First-principles data

vitreous TiSi2O6, one H2O molecule, at one cell's bottleneck, in a ring of 5 Ti, 7 Si and 12 O atoms, centred 1.82 Å from the nearest atom of the undisturbed glass, closest contact H to O 2.02 Å; r2SCAN on r2SCAN+rVV10 geometries (remark: not checked against measurements; a learned potential made the glass; one of the path's saddles is unconfirmed, so the barrier may be too low; a lower path may be missing); permeation energy barrier ΔE_perm (top of the easiest pathway through the glass, with the free gas as zero): 0.04 eV; activation energy for diffusion, from the most stable site to the top of the easiest path through the glass: 0.92 eV